Computed values

[r2SCAN meta-GGA] a-InGaZnO₄ at a low density of 4.75 g/cm³, O atom (bonded to 1 In and 2 Zn at 1.86 to 2.05 Å), pristine structure from quench run 1 (remark: such values missed their lab check; a learned potential made the glass): quadrupole coupling C_Q of ¹⁷O = 4.23 MHz, field-gradient asymmetry η = 0.89